Formula & Case & Theory & Remark & E(q) − [E(q+1) + E(q−1)]/2 (positive means charge state q is never stable) [eV] \\
\hline
amorphous multicomponent oxide with In, Ga and Zn cations in a mole ratio of 5:1:6 & O vacancy holding one H (charge 0; as H on metal; the missing O was bonded to 2 In and 2 Zn; nearest metals In at 1.6 Å, In at 2.1 Å, Zn at 2.3 Å, Zn at 3.1 Å and Zn at 3.5 Å) & HSE06 hybrid DFT & not checked against measurements; a learned potential made the glass; it may ionize in a larger cell & 1.21 \\